First-principles data

| compound | symmetry | case | functional | remark | result |
|---|---|---|---|---|---|
| trigonal Zr5Te6 | P-3m1 | Sb-for-Zr substitution (Sb_Zr) (site 1 of 4), on 1 of 15 sublattice sites | r²SCAN+SOC | - | density of states within about 0.4 eV of the Fermi level 0.616 states/eV per atom |
| Ta2WCN2 | P3m1 | neutral Ta-on-W antisite, 24-atom cell | PBEsol | - | density of states within about 0.4 eV of the Fermi level 0.209 states/eV per atom |
| Co2FeAl | Fm-3m | Ge substituting for Fe, 1 in 8 | HSE06 | - | density of states within about 0.4 eV of the Fermi level 0.406 states/eV per atom; spin polarisation near the Fermi level -32.30 %; net spin moment of the cell 39.38 μB; largest spin moment on one atom 3.223 μB |
| monoclinic Y3Ag2Si4 | C2/m | Ge-for-Si substitution (Ge_Si) (next to 2 Ag and 1 Si), on 1 of 12 sublattice sites | r²SCAN+rVV10+SOC | - | density of states within about 0.4 eV of the Fermi level 0.339 states/eV per atom |
| SrNiGe3 | I4mm | Fe substituting for Ni, 1 in 5 | HISS | doubtful: the cell isn't fully relaxed | density of states within about 0.4 eV of the Fermi level 0.259 states/eV per atom |
| orthorhombic Ba4CuPt7 | Cmm2 | dopants on nearby sites | GAM | - | density of states within about 0.4 eV of the Fermi level 0.434 states/eV per atom |
| rock salt zirconium monocarbide | - | Sc-for-Zr substitution (Sc_Zr), on 1 of 16 sublattice sites | HSE06 | - | density of states within about 0.4 eV of the Fermi level 0.134 states/eV per atom |
| 9R-barium ruthenium trioxide | - | F-for-O substitution (F_O) (site 2 of 2), on 1 of 18 sublattice sites | WC | - | density of states within about 0.4 eV of the Fermi level 0.562 states/eV per atom |
| hexagonal Hf3Zr2Ge3 | P6_3/mcm | - | PBEsol | - | density of states within about 0.4 eV of the Fermi level 0.506 states/eV per atom |
| trigonal Ca3PdIn3Ge2 | P31m | neutral Ge vacancy (V_Ge), supercell of 27 atoms | SOGGA | - | density of states within about 0.4 eV of the Fermi level 0.346 states/eV per atom |
| cubic Nb3Cu | Pm-3n | - | r2SCAN | - | density of states within about 0.4 eV of the Fermi level 1.120 states/eV per atom |
| orthorhombic Hf3Ni4Ge2Si2 | Immm | - | HSE06 | - | density of states within about 0.4 eV of the Fermi level 0.257 states/eV per atom |
| tetragonal Sr8Pd5Au | I-4 | - | r²SCAN+SOC | - | density of states within about 0.4 eV of the Fermi level 0.436 states/eV per atom |
| 2H-tantalum(IV) sulfide | - | Cd-for-Ta substitution (Cd_Ta), on 1 of 8 sublattice sites | r²SCAN+D3(BJ) | doubtful: the cells may differ in a second way, such as a distortion that only some of them made, so their differences needn't come from the stated change | density of states within about 0.4 eV of the Fermi level 0.521 states/eV per atom |
| trigonal Ca3LaZn8 | P3 | - | r²SCAN+SOC | - | density of states within about 0.4 eV of the Fermi level 0.457 states/eV per atom |
| θ-Al2Cu | I4/mcm | - | HSE06 | - | density of states within about 0.4 eV of the Fermi level 0.292 states/eV per atom |
| cubic FrCrN2 | Fd-3m | - | PBEsol | - | density of states within about 0.4 eV of the Fermi level 0.414 states/eV per atom |
| hexagonal Y6NiIn2 | P-62m | - | r²SCAN+SOC | - | density of states within about 0.4 eV of the Fermi level 1.214 states/eV per atom |
| rhombohedral ordered Sc2AgIn0.5Al0.5 | R-3m | - | HISS | - | density of states within about 0.4 eV of the Fermi level 0.438 states/eV per atom |
| tetragonal HfTaNbC3 | P4mm | - | SCAN+rVV10 | - | density of states within about 0.4 eV of the Fermi level 0.288 states/eV per atom |
| monoclinic Sc6IrAg5 | C2/m | neutral Ag vacancy (V_Ag) (site 1 of 3), supercell of 36 atoms | r²SCAN+rVV10 | - | density of states within about 0.4 eV of the Fermi level 0.751 states/eV per atom |
| monoclinic ordered PtSe1.5Te0.5 | C2/m | - | LDA | - | density of states within about 0.4 eV of the Fermi level 0.330 states/eV per atom |
| tetragonal CoAlGe | P4/nmm | - | LDA | - | density of states within about 0.4 eV of the Fermi level 0.587 states/eV per atom; largest spin moment on one atom 0.001 μB; spin polarisation near the Fermi level 8.68 % |
| tetragonal La2PdAgSb4 | P-4m2 | - | PBEsol | - | density of states within about 0.4 eV of the Fermi level 0.532 states/eV per atom |
| tetragonal TaW2Mo2Si10 | I4/mmm | - | r2SCAN | - | density of states within about 0.4 eV of the Fermi level 0.157 states/eV per atom |
| tetragonal Sr2Zn5Sn3 | P4mm | - | r2SCAN | - | density of states within about 0.4 eV of the Fermi level 0.256 states/eV per atom |
| Cu2C3S3 | P-1 | Bi substituting for Cu (site 1 of 3), 25% Bi | rev-vdW-DF2 | - | density of states within about 0.4 eV of the Fermi level 0.250 states/eV per atom |
| orthorhombic SnGe11 | C222 | - | r2SCAN | - | density of states within about 0.4 eV of the Fermi level 0.030 states/eV per atom |
| tetragonal ordered Sr0.5Ca0.5IrSi | P4mm | - | HSE06 | - | density of states within about 0.4 eV of the Fermi level 0.390 states/eV per atom |
| monoclinic AgRh3Ni3Pt2 | Cm | - | HSE06 | - | density of states within about 0.4 eV of the Fermi level 0.446 states/eV per atom; spin polarisation near the Fermi level -46.12 %; largest spin moment on one atom 1.345 μB; energy of mixing from AgRh3Pt5 and AgRh3Ni5 in the Fmm2 structure -91.71 meV/atom |
| orthorhombic Ti2CoNiSi2 | Pmc2_1 | - | optB88-vdW | doubtful: the average over energy may be far from the value at the Fermi level itself, and can even change the other way | density of states within about 0.4 eV of the Fermi level 0.732 states/eV per atom |
| L12 Pt3Sn | - | Be-for-Sn substitution (Be_Sn), on 1 of 8 sublattice sites | OFR2 | - | density of states within about 0.4 eV of the Fermi level 0.409 states/eV per atom |